| Compound | Symmetry | System | Theory | Remark | Result |
|---|---|---|---|---|---|
| NiVO4 | C2/m, no. 12 | (001) surface, thickness t = 18.0 Å | DFT-HSE06 | doubtful | calculated electronic band gap 0.92 eV |
| Rb2PdH2 | I4/mmm, no. 139 | (001) surface, thickness t = 6.3 Å | r2SCAN+rVV10+SOC | - | E_surf 0.17 J m⁻² |
| Sr2ZnGa4Ge3 | P-4m2 | - | SOGGA11 | - | near-Fermi-level density of states (DOS, window half-width ≈ 0.4 eV) 0.271 states/eV per atom |
| RbScIn2Cl6 | R3, no. 146 | - | RS-DDH | - | calculated largest energy gap near the Fermi level 4.894 eV; calculated energy of the lowest unoccupied state relative to the highest occupied state 4.894 eV |
| BiGaO3 | Pcca | (001) surface, 9.9 Å film | DFT-PBEsol | - | electron affinity (EA) 2.74 eV |
| Ni4Al | - | thin (001)-oriented layer, ~7 Å thick, outermost Al replaced by Ga | DFT-r2SCAN | doubtful: the cells may be in different spin or electronic states, so their differences needn't come from the stated change | near-Fermi-level density of states (DOS, window half-width ≈ 0.2 eV) 1.078 states/eV per atom; spin polarization P close to the Fermi level -62.28 %; maximum site-projected spin moment 0.520 Bohr magnetons |
| Au2SiSb5Se6 | P1, no. 1 | dopants on nearby sites | BEEF-vdW | - | near-Fermi-level density of states (DOS, window half-width ≈ 0.4 eV) 0.350 states/eV per atom |
| YFeCrSi2 | I-4m2 | (100) surface, 5.8 Å film | PBEsol+DMFT | - | largest lasting magnetic moment of any d shell in the paramagnetic regime 3.447 Bohr magnetons; instantaneous d-shell moment (maximum over sites) 3.690 Bohr magnetons |
| Mg6MnO8 | Fm-3m | Na substituting for Mg, 4.17% Na | DFT-r2SCAN | - | cell parameter a 8.387 Å; mean distance between the dopant and its 6 nearest neighbours 2.203 Å; lattice volume change on a per-atom basis 0.865 % |
| InSbSSe2 | - | neutral In vacancy in a sheet, 35-atom cell | DFT-r2SCAN | doubtful: the cells may differ in a second way, such as a distortion that only some of them made, so their differences needn't come from the stated change | calculated largest energy gap near the Fermi level 0.890 eV |
| Y2Ge5 | Pmmn, no. 59 | (100) surface, thickness t = 9.7 Å | DFT-HSE06 | - | calculated electronic band gap 0.00 eV |
| Mg2NiO4 | Imma, no. 74 | substitutional copper on the nickel site, 1 of 4 replaced | r2SCAN-L | doubtful: it includes the strain energy of another functional's geometry | ΔE_sub 1.70 eV |
| ZrTiSiGe | Pm | (010) surface, 12.9 Å film | DFT-r2SCAN | - | E_surf 1.68 J m⁻² |
| Zr3Co2In3 | P31m | - | HSEsol | - | near-Fermi-level density of states (DOS, window half-width ≈ 0.4 eV) 0.370 states/eV per atom |
| CaV2O6 | C2/c | (001) surface, 8.3 Å film | DFT-HSE06 | - | VBM depth below vacuum 7.92 eV |
| HfTaNbWC4 | Cm | - | DFT-r2SCAN | - | average volume per atom 11.2 A^3/atom |
| Sc5Ti3N8 | R-3m, no. 166 | neutral nitrogen vacancy defect (next to 4 Sc and 2 Ti), 32-atom simulation cell | DFT-PBEsol | - | near-Fermi-level density of states (DOS, window half-width ≈ 0.4 eV) 0.284 states/eV per atom |
| Ag2CdSiS3Te | Cm | - | DFT-HSE06 | - | calculated electronic band gap 1.54 eV |
| ordered In0.5Ga0.5Se0.5S0.5 | Ima2, no. 46 | - | DFT-r2SCAN | - | formation energy per atom -0.62 eV atom⁻¹ |
| BaAu3Si | R3m, no. 160 | - | DFT-r2SCAN | - | formation energy per atom -0.61 eV atom⁻¹ |
| ZrTi2Se6 | - | 2D slab | DFT-PBEsol | - | work function φ 5.41 eV |
| ordered Zr0.75Ti0.25S2 | - | 2D slab | DFT-HSE06 | - | electron affinity (EA) 5.37 eV |
| Ca2Pt4AgGa3 | P-4m2, no. 115 | neutral platinum vacancy defect (site 3 of 3), supercell size: 40 atoms, reference: pure elements | DFT-HSE06 | doubtful: it includes the strain energy of another functional's geometry | E_form 1.17 eV |
| InSn3Te4 | P4/mmm, no. 123 | - | DFT-PBEsol | - | near-Fermi-level density of states (DOS, window half-width ≈ 0.4 eV) 0.274 states/eV per atom |